MgCdZn2O4 (space group R3m), under uniaxial strain of -2% in the [0001] direction by r2SCAN meta-GGA => mean transverse normal strain 0.649 %
CuFeBi (space group P4/nmm), under uniaxial strain of -0.8% in the [001] direction by DFT (PBEsol) => mean transverse normal strain 0.229 %
CoPtPdNi5 (space group P4/mmm), under uniaxial strain of +0.5% in the [110] direction by DFT (PBEsol) => mean transverse normal strain -0.171 %
4H-silver (space group P63/mmc), under uniaxial strain of -2% in the [11-20] direction by r2SCAN meta-GGA => mean transverse normal strain 0.689 %
Nb2Os3Sn2 (space group R3m), under uniaxial strain of -3% in the [0001] direction by r2SCAN meta-GGA => mean transverse normal strain 0.858 %
Ta2Nb2MoP5 (space group P-6m2), under uniaxial strain of -0.75% in the [11-20] direction by r2SCAN meta-GGA => mean transverse normal strain 0.185 %
Mn3Ge (space group P63/mmc), under uniaxial strain of +2.4% in the [1-100] direction by DFT (PBEsol) => mean transverse normal strain -0.770 %
Rh5Co (space group P4/mmm), under uniaxial strain of -1% in the [001] direction by DFT (PBEsol) => mean transverse normal strain 0.330 %
TiWAlC (space group P-6m2), under uniaxial strain of -0.5% in the [1-100] direction by r2SCAN meta-GGA => mean transverse normal strain 0.121 %
LiYTi2O6 (space group R3), +0.5% uniaxial strain along [11-20] by HSE06 hybrid DFT => mean transverse normal strain -0.150 %
Al2B6N5P3 (space group P3m1), under uniaxial strain of +1% in the [1-100] direction by r2SCAN meta-GGA => mean transverse normal strain -0.234 %
ZrPtAl (space group P-62m), under uniaxial strain of -2% in the [1-100] direction by r2SCAN meta-GGA => mean transverse normal strain 0.792 %